formula	case	functional	remark	quadrupole coupling C_Q of ²H [MHz]	field-gradient asymmetry η
InGaZnO4 (amorphous)	H atom (neighbours Zn at 1.64 Å (which has 3 O), Ga at 1.68 Å (4 O); nearest O at 2.38 and 2.57 Å) at interstitial H (charge -1; as H on metal; nearest metals Zn at 1.7 Å, Ga at 1.7 Å, Ga at 3.1 Å, In at 3.4 Å and In at 3.4 Å)	LAK on r²SCAN geometries	such values missed their lab check, which had only other elements; a learned potential made the glass; usually not the lowest form at this charge; includes a lasting rearrangement of the glass	0.081	0.31